Calculated properties

Compound; System; Theory; Remark; Result
SiCl3N(CH3)2 adsorbed on Co/Si-terminated CoSi(100); -; rev-vdW-DF2; an adsorbed state has a lower form, perhaps behind a barrier; "smallest bond length between Cl of the adsorbate and Co of the surface 2.40 Å; intramolecular C–N bond length of the adsorbed species 1.47 Å; intramolecular N–Si bond length of the adsorbed species 1.71 Å; longest Si–Cl bond in the adsorbed species 2.08 Å"
dimethylaluminium chloride adsorbed on adsorbate-free Co(0001); molecular adsorption, coverage 1.19 nm⁻²; r2SCAN+rVV10; "partly dissociated, with a bond stretched by over 18%; at best metastable, as a reacted form is lower in r2SCAN+rVV10"; "shortest Cl_ads–Co_surf bond distance 2.46 Å; shortest Al_ads–Co_surf bond distance 2.38 Å; shortest C_ads–Co_surf bond distance 2.11 Å; shortest H_ads–Co_surf bond distance 1.84 Å; largest adsorption-induced change in Al-C bond length 0.482 Å; largest adsorption-induced change in Al-Cl bond length 0.269 Å"